First-principles data

## AlGa$_{3}$N$_{4}$ in Pm
GGA-PBEsol results
highest zone-centre vibration of the computed cell: 697.1 cm⁻¹

## AgCuFr$_{2}$S$_{4}$ in Amm2
HSE results
highest zone-centre vibration of the computed cell: 398.6 cm⁻¹

## Ba6MoWO12 in R-3
r²SCAN results
highest zone-centre vibration of the computed cell: 767.4 cm⁻¹
energy of mixing from Ba3MoO6 and Ba3WO6 in the R-3 structure: 0.798 meV/atom

## FeCaOS in P2$_{1}$, +2.4% (100) biaxial strain, out-of-plane dimension fixed
r²SCAN results
highest zone-centre vibration of the computed cell: 565.6 cm⁻¹
largest spin moment on one atom: 3.204 μB
energy relative to the unstrained cell: 10.51 meV/atom
mean in-plane stress, positive in tension: 3.826 GPa

## Sr2SnO4 in Pbam
r²SCAN+D3(BJ)-ATM results
highest zone-centre vibration of the computed cell: 608.0 cm⁻¹

## Bi2O2S in Pnnm, at 8 GPa
r²SCAN results
highest zone-centre vibration of the computed cell: 569.1 cm⁻¹

## HfSeS in P3m1
r²SCAN+D3(BJ) results
highest zone-centre vibration of the computed cell: 307.0 cm⁻¹

## As$_{2}$SeSCl$_{2}$ in Pm
SevenNet-0+D3(BJ) (machine-learned potential) results
highest zone-centre vibration of the computed cell: 310.9 cm⁻¹

## Cd$_{3}$ZnTe$_{4}$ in P-43m
GGA-PBEsol results
highest zone-centre vibration of the computed cell: 165.8 cm⁻¹
energy of mixing from CdTe and ZnTe in the F-43m structure: 6.686 meV/atom

## ZnSrAsH in P3m1
PET-OMAD-S (machine-learned potential) results
highest zone-centre vibration of the computed cell: 1182 cm⁻¹

## Cd$_{3}$MgSe$_{4}$ in P-43m
GGA-PBEsol results
highest zone-centre vibration of the computed cell: 289.7 cm⁻¹

## Bi$_{4}$S$_{4}$Br$_{2}$ICl in Fmm2
SevenNet-l3i5+D3(BJ) (machine-learned potential) results
remark: doubtful: it relaxed to a cell whose proportions differ from the given one's by over 8%
highest zone-centre vibration of the computed cell: 268.1 cm⁻¹
energy of mixing from Bi2S2BrI and Bi2S2BrCl in the Pmm2 structure: 6.315 meV/atom

## SnAgCuY$_{2}$ in Pm
SevenNet-0 (machine-learned potential) results
highest zone-centre vibration of the computed cell: 170.8 cm⁻¹

## KIBr in C2/m
r²SCAN results
highest zone-centre vibration of the computed cell: 178.2 cm⁻¹

## V$_{2}$AgCuO$_{6}$ in R3
r²SCAN results
highest zone-centre vibration of the computed cell: 764.8 cm⁻¹
energy of mixing from CuVO3 and AgVO3 in the R-3 structure: 27.60 meV/atom

## BiPTe$_{2}$Br$_{2}$ in Pm
r²SCAN+D3(BJ) results
highest zone-centre vibration of the computed cell: 303.5 cm⁻¹

## Cs2Ni2CoS4 in Fmmm
GGA-PBEsol results
highest zone-centre vibration of the computed cell: 383.1 cm⁻¹
largest spin moment on one atom: 0.882 μB

## HfAg$_{2}$Cs$_{2}$SeS$_{3}$ in P1
r²SCAN results
highest zone-centre vibration of the computed cell: 362.4 cm⁻¹
energy of mixing from Cs2Ag2HfSe4 and Cs2Ag2HfS4 in the C222 structure: 0.635 meV/atom

## Cd$_{3}$ZnS$_{4}$ in Pm-3m
DFT-LDA results
highest zone-centre vibration of the computed cell: 281.6 cm⁻¹

## SnAlAgTe$_{2}$S$_{2}$ in C2
GGA-PBEsol results
highest zone-centre vibration of the computed cell: 429.9 cm⁻¹
energy of mixing from AgAlSnTe4 and AgAlSnS4 in the I-4 structure: 18.03 meV/atom
hole mass (harmonic mean over directions): 0.246 m_e

## zinc-blende BN
DFT-LDA results
highest zone-centre vibration of the computed cell: 1169 cm⁻¹

## cubic perovskite PbCsF$_{3}$
r²SCAN results
highest zone-centre vibration of the computed cell: 430.6 cm⁻¹

## PtTiCaSrO$_{6}$ in I-4
MACE-MPA-0 (machine-learned potential) results
highest zone-centre vibration of the computed cell: 727.5 cm⁻¹

## Hg$_{2}$CdZnS$_{4}$ in I-4
HSE results
highest zone-centre vibration of the computed cell: 297.6 cm⁻¹
energy of mixing from CdHgS2 and ZnHgS2 in the I-42d structure: 2.755 meV/atom

## ZnSiP$_{2}$ in Cm
HSE results
highest zone-centre vibration of the computed cell: 525.0 cm⁻¹

## In$_{2}$TeSe in Ima2
N12 results
highest zone-centre vibration of the computed cell: 211.6 cm⁻¹

## Zn$_{2}$K$_{2}$RbCsO$_{4}$ in Amm2
r²SCAN+D3(BJ) results
highest zone-centre vibration of the computed cell: 783.3 cm⁻¹
energy of mixing from RbKZnO2 and CsKZnO2 in the I4mm structure: 3.571 meV/atom

## InGaTe3 in Cmc21
rVV10 results
highest zone-centre vibration of the computed cell: 209.3 cm⁻¹

## Na$_{4}$SiCN$_{4}$ in C2/m
GGA-PBEsol results
highest zone-centre vibration of the computed cell: 1952 cm⁻¹

## VLiNa$_{2}$S$_{2}$Se$_{2}$ in P2
r²SCAN+D3(BJ)-ATM results
highest zone-centre vibration of the computed cell: 508.5 cm⁻¹
energy of mixing from Li3VS2Se2 and Na3VS2Se2 in the Cmm2 structure: -3.594 meV/atom

## PbCa$_{2}$Te$_{3}$ in Immm
PET-OMAD-S (machine-learned potential) results
highest zone-centre vibration of the computed cell: 184.3 cm⁻¹

## HgZn$_{3}$Mg$_{2}$O$_{6}$ in C2
MACE-MPA-0 (machine-learned potential) results
highest zone-centre vibration of the computed cell: 509.4 cm⁻¹